Simulation summary

B2Nb2SO7 [Cm]; MACE-MPA-0 (machine-learned potential); energy of formation: -2.2 eV per atom
GeSc2SeTe3(100) slab [Imm2, No. 44], 11.6 Å film; r2SCAN meta-GGA; electron affinity: 4.1 eV
Te5Se4 [P1], Sb substituting for Se (site 2 of 4), 1 in 16; DFT (PBEsol); substitution energy: 0.2 eV
Sr, (10-10) surface slab, about 7 Å thick, with Ba for the outermost Sr; RPBE; work function: 2.3 eV
SnSi5 [P3m1], (11-20) surface, 7.9 Å film, hydrogen-capped; PET-OMat-S (machine-learned potential); surface energy relative to the bulk and H2 molecules: 0.017 J/m²
AgAuCd2Sb2 [R3m], (11-20) surface, 9.4 Å film; MACE-MPA-0 (machine-learned potential); surface energy: 0.5 J/m²
1T-HfS2; DFT-LDA; mean electron mass: 0.53 electron masses
TiNiGe [Pnma, No. 62]; DFT (PBEsol); volume: 13 Å³ per atom
HfZrSn2Se8, two-dimensional structure; DFT (PBEsol); energy of mixing from ZrSnSe4 and HfSnSe4 as such sheets: 0.102 meV/atom
h-MgO(10-10) slab, 15.1 Å film; RPBE; ionization potential: 5.0 eV [experimental value: MgO (Fm-3m): ionisation energy = 9.1 eV (UPS)]
ZnSc2O4 spinel; DFT (PBEsol); computed band gap: 2.9 eV
ordered InTe0.5Se0.5, two-dimensional structure; DFT (PBE) (remark: doubtful); electron affinity: 4.3 eV